Simulation summary

rhombohedral Y$_3$Co$_7$Zn$_2$ (R$\bar{3}$m, #166) / DFT-r2SCAN / field gradient Vzz (Zn) -7.84 ×10²¹ V/m² / field gradient's asymmetry (Zn) 0.00 / quadrupole coupling size (Zn) 23.1 MHz / highest NQR line (Zn) 6.94 MHz
monoclinic InRh$_3$Te$_5$ (P2/m, #10) / DFT-r2SCAN / field gradient Vzz (In) -10.4 ×10²¹ V/m² / field gradient's asymmetry (In) 0.51 / quadrupole coupling size (In) 194 MHz / highest NQR line (In) 31.7 MHz
ZrNiZn (P-62m) / DFT-r2SCAN / field gradient Vzz (Zr) -2.83 ×10²¹ V/m² / field gradient's asymmetry (Zr) 0.22 / quadrupole coupling size (Zr) 12.0 MHz / highest NQR line (Zr) 3.58 MHz / field gradient Vzz (Zn) 0.89 ×10²¹ V/m² / field gradient's asymmetry (Zn) 0.78
hexagonal K$_2$Zn$_2$AsP (P$\bar{6}$m2, #187) / r2SCAN+rVV10 / field gradient Vzz (K) -1.57 ×10²¹ V/m² / field gradient's asymmetry (K) 0.00 / quadrupole coupling size (K) 2.29 MHz / highest NQR line (K) 1.15 MHz / field gradient Vzz (As) -3.15 ×10²¹ V/m² / field gradient's asymmetry (As) 0.00
monoclinic CaPtSn$_2$ (P2$_1$/m, #11) / DFT-r2SCAN / field gradient Vzz (Ca) 1.67 ×10²¹ V/m² / field gradient's asymmetry (Ca) 0.02 / quadrupole coupling size (Ca) 1.65 MHz / highest NQR line (Ca) 0.353 MHz
orthorhombic YNiSn$_2$ (Cmcm, #63) / DFT-r2SCAN / field gradient Vzz (Y) 4.26 ×10²¹ V/m² / field gradient's asymmetry (Y) 0.33 / field gradient Vzz (Ni) 1.29 ×10²¹ V/m² / field gradient's asymmetry (Ni) 0.86 / quadrupole coupling size (Ni) 5.06 MHz / highest NQR line (Ni) 2.83 MHz
monoclinic Cs$_3$YU$_2$Te$_6$ (C2/m, #12) / r2SCAN+rVV10 / field gradient Vzz (Y) 0.173 ×10²¹ V/m² / field gradient's asymmetry (Y) 0.61
cubic Y$_2$Mn$_2$O$_7$ (Fd$\bar{3}$m, #227) / r2SCAN+U / field gradient Vzz (Y) -13.7 ×10²¹ V/m² / field gradient's asymmetry (Y) 0.00 / field gradient Vzz (Mn) 2.53 ×10²¹ V/m² / field gradient's asymmetry (Mn) 0.00 / quadrupole coupling size (Mn) 20.2 MHz / highest NQR line (Mn) 6.05 MHz
trigonal LaYIr$_2$Ga$_2$ (P$\bar{3}$m1, #164) / DFT-r2SCAN / field gradient Vzz (Ga) 16.5 ×10²¹ V/m² / field gradient's asymmetry (Ga) 0.00 / quadrupole coupling size (Ga) 68.1 MHz / highest NQR line (Ga) 34.1 MHz
Y5SiBi4 (I4/m) / r2SCAN+rVV10 / field gradient Vzz (Si) 1.41 ×10²¹ V/m² / field gradient's asymmetry (Si) 0.00 / field gradient Vzz (Bi) 5.50 ×10²¹ V/m² / field gradient's asymmetry (Bi) 0.09 / quadrupole coupling size (Bi) 56.2 MHz / highest NQR line (Bi) 9.35 MHz
trigonal BiMn$_2$O$_6$ (P$\bar{3}$1m, #162) / r2SCAN+U / field gradient Vzz (Mn) -0.068 ×10²¹ V/m² / field gradient's asymmetry (Mn) 0.00 / quadrupole coupling size (Mn) 0.541 MHz / highest NQR line (Mn) 0.162 MHz
monoclinic Sr$_2$LaMoO$_6$ (C2/m, #12) / r2SCAN+U / field gradient Vzz (Sr) -3.68 ×10²¹ V/m² / field gradient's asymmetry (Sr) 0.50 / quadrupole coupling size (Sr) 27.1 MHz / highest NQR line (Sr) 4.43 MHz / field gradient Vzz (La) -11.9 ×10²¹ V/m² / field gradient's asymmetry (La) 0.69